formula & case & method & remark & result \\
\hline
In2O3 (amorphous) & In atom (bonded to 5 O at 1.99 to 2.34 Å), non-defective cell, melt-quench realization 3 & r2SCAN with semicore states & such values missed their lab check, which had only other elements; a learned potential made the glass & quadrupole coupling C_Q of ¹¹⁵In -342 MHz \\
InGaZnO4 in a low-density amorphous state at 4.75 g/cm³ & In atom (bonded to 5 O; 3.33 Å from the defect) at interstitial H (charge -1; as a hydroxyl; nearest metals Ga at 2.5 Å, Zn at 2.5 Å, Ga at 2.9 Å, Zn at 2.9 Å and Zn at 3.2 Å) & DFT-r2SCAN & such values missed their lab check, which had only other elements; a learned potential made the glass; metals trap two of the electrons, and in HSE06 such forms are almost never as stable as charge +1; includes a lasting rearrangement of the glass & quadrupole coupling C_Q of ¹¹⁵In 366 MHz; field-gradient asymmetry η 0.30 \\
amorphous oxide with a metal composition of In:Ga:Zn = 2:1:1 & In atom (bonded to 5 O; 3.73 Å from the defect) at an O vacancy (charge 0; the missing O was bonded to 1 In and 2 Ga; nearest metals Ga at 1.6 Å, Ga at 1.6 Å, In at 2.1 Å, Zn at 3.2 Å and In at 3.2 Å) & DFT-r2SCAN & such values missed their lab check, which had only other elements; a learned potential made the glass; the sign means little, as η is near 1 & quadrupole coupling C_Q of ¹¹⁵In -278 MHz; field-gradient asymmetry η 0.95 \\
amorphous oxide with a metal composition of In:Ga:Zn = 3:1:2 & In atom (bonded to 4 O at 2.06 to 2.13 Å), non-defective cell, melt-quench realization 2 & HSE06 on r2SCAN geometries & such values missed their lab check, which had only other elements; a learned potential made the glass & quadrupole coupling C_Q of ¹¹⁵In -220 MHz \\
amorphous In-Ga-Zn oxide (In:Ga:Zn = 4:2:3) & In atom (bonded to 6 O at 2.13 to 2.53 Å), defect-free, quenched sample 3 & DFT-r2SCAN & such values missed their lab check, which had only other elements; a learned potential made the glass & quadrupole coupling C_Q of ¹¹⁵In -174 MHz; field-gradient asymmetry η 0.21 \\
a-In-Ga-O (cation ratio In:Ga = 3:1) & In atom (with a share of the trapped electrons; neighbours O at 2.14, 2.17, 2.19 and 2.22 Å; nearest metal In at 2.71 Å; 3.7 Å from the defect) at an O vacancy holding one H (charge -1; as H on metal; the missing O was bonded to 2 In and 2 Ga; nearest metals Ga at 2.0 Å, In at 2.2 Å, In at 2.4 Å, Ga at 2.5 Å and Ga at 3.3 Å) & HSE06 on r2SCAN geometries & such values missed their lab check, which had only other elements; a learned potential made the glass; it may ionize in a larger cell; metals trap two of the electrons, and in HSE06 such forms are almost never as stable as charge +1; includes a lasting rearrangement of the glass; the sign means little, as η is near 1 & quadrupole coupling C_Q of ¹¹⁵In -241 MHz; field-gradient asymmetry η 0.98 \\